{"compound": "Ta₂Te₃", "system": "I-for-Te substitution (ITe) (site 1 of 3) in a sheet, 1 in 18", "method": "r2SCAN+SOC", "density of states within about 0.4 eV of the Fermi level [states/eV per atom]": 0.298}